First-principles data

compound & space group & system & functional & remark & result \\
\hline
Au$_{4}$Ag$_{3}$ & Immm & - & HSEsol & - & near-Fermi-level density of states (DOS, window half-width ≈ 0.2 eV) 0.206 states/eV per atom \\
Ni$_{3}$Cd & I4/mmm & fixed Ni$_{3}$Ga cell & DFT-PBEsol & - & near-Fermi-level density of states (DOS, window half-width ≈ 0.2 eV) 1.277 states/eV per atom; mean carrier speed at the Fermi energy 1.770 10⁵ m/s; spin polarisation near the Fermi level -50.36 %; Hill-averaged shear modulus G$_{H}$ 76.46 GPa; Young's modulus (Voigt–Reuss–Hill average) 211.6 GPa; elastic stiffness constant C$_{11}$ 358.1 GPa \\
Ti$_{2}$AlN MAX phase & - & uniaxial ε_[0001] = +1.6%, ε$_{⊥}$ = 0 & DFT-PBEsol & - & near-Fermi-level density of states (DOS, window half-width ≈ 0.2 eV) 0.469 states/eV per atom; E$_{strain}$ 2.958 meV atom⁻¹; uniaxial stress σ (positive in tension) 4.574 GPa \\
Pd$_{3}$Pt$_{2}$Ni$_{3}$ & R3m & at a pressure of 8 GPa & DFT-r2SCAN & - & near-Fermi-level density of states (DOS, window half-width ≈ 0.2 eV) 0.610 states/eV per atom; spin polarisation near the Fermi level -33.63 %; largest on-site spin moment 1.050 Bohr magnetons \\
ZrGaAl2 & I4/mmm & - & DFT-r2SCAN & - & near-Fermi-level density of states (DOS, window half-width ≈ 0.2 eV) 0.287 states/eV per atom; mean carrier speed at the Fermi energy 7.255 10⁵ m/s \\
W$_{2}$RuCo$_{5}$ & Amm2 & uniaxial strain ∥ [010]: +3% & WC & - & near-Fermi-level density of states (DOS, window half-width ≈ 0.2 eV) 0.917 states/eV per atom \\
USbS & I4/mmm & - & DFT-PBEsol & - & near-Fermi-level density of states (DOS, window half-width ≈ 0.2 eV) 1.883 states/eV per atom; spin polarisation near the Fermi level 85.01 %; largest on-site spin moment 2.091 Bohr magnetons \\
TaTi$_{2}$Se$_{4}$Te$_{2}$ & P3m1 & -2% biaxial strain parallel to (0001) & rev-vdW-DF2 & doubtful: the average over energy may be far from the value at the Fermi level itself, and can even change the other way & near-Fermi-level density of states (DOS, window half-width ≈ 0.2 eV) 0.850 states/eV per atom \\